{"formula": "PtAl2", "sg": "Fm-3m", "case": "fluorite-type structure, in tension along [210], other stresses relaxed", "xc": "r²SCAN", "remark": "past the first instability in r2SCAN", "spacing of the Al-Al neighbours stretched most by the load at 10% strain in tension [Å]": 3.246, "spacing of the Al-Al neighbours stretched most by the load at 12.5% strain in tension [Å]": 3.331, "spacing of the Al-Al neighbours stretched most by the load at 15% strain in tension [Å]": 3.408, "spacing of the Al-Al neighbours stretched most by the load at 17.5% strain in tension [Å]": 3.483, "spacing of the Al-Al neighbours stretched most by the load at 20% strain in tension [Å]": 3.559, "spacing of the Al-Al neighbours stretched most by the load at 22.5% strain in tension [Å]": 3.631}